DFT results

1. Cr1 Mo1 O7 V1 (space group P$\bar{1}$, no. 2): r2SCAN+U Cr 3d orbital occupancy per atom 4.0, mean energy of the filled chromium 3d states measured from the valence band edge -2.24 eV, V 3d orbital occupancy per atom 2.9, mean energy of the filled vanadium 3d states measured from the valence band edge -4.00 eV, Mo 4d orbital occupancy per atom 3.4, mean energy of the filled molybdenum 4d states measured from the valence band edge -4.59 eV